First-principles data

| Compound | Space group | Method | Enthalpy of formation [eV/atom] |
|---|---|---|---|
| PdNiMnO6 | P312, trigonal | rVV10 | -1.03 |
| Ga3B2Sb5 | Imm2, orthorhombic | r²SCAN | 0.09 |